First-principles data

Ir2NiCuAl2 in P4mm, -1.2% uniaxial strain along [110] | MACE-MPA-0 (machine-learned potential) | average volume per atom: 12.9 A^3/atom